DFT results

Within r2SCAN, Mg2Sn2PAs3 (#38) is found to have a ρ_calc of 4.156 g/cc, an average distance from each atom to its closest neighbor of 2.547 angstrom, a lattice constant a of 8.540 angstrom, a unit cell dimension b of 8.477 angstrom and a lattice constant c of 11.96 angstrom.
BaPd (Pnma) was studied in PBEsol, where its ρ_calc equals 6.879 g/cc, its average distance from each atom to its closest neighbor equals 3.036 angstrom, its unit cell dimension b equals 4.592 angstrom, its lattice constant c equals 6.170 angstrom and its mean Pd-site bond distance (CN = 9) equals 3.190 angstrom.